First-principles data

* Sn₄N₂TeSe (P6̄m2): MS1 computed band gap 0.00 eV
* CdTe (P6₄22): HSE06 computed band gap 0.87 eV; vs expt.: CdTe (phase not stated): band gap 1.44 eV (298 K, one of two polymorphs)